Ba2NF (R-3m) | HSE06 | calculated direct gap E_g^dir 1.91 eV | calculated SOC-corrected band gap 1.89 eV
CaNi₂Zn₃ (P6/mmm, hexagonal), (303̄1) surface, spin polarization neglected | r²SCAN | E_surf 1.33 J m⁻²
zinc-blende CdS (F-43m), interstitial O | r²SCAN | E_bind (single O interstitial) -0.20 eV | ΔV on adding one O atom 11.5 Å^3 | change in total magnetization of the cell upon insertion of one O atom 0.00 Bohr magnetons
CrRh7 (Fm-3m) | r²SCAN | atomic volume 13.7 A^3/atom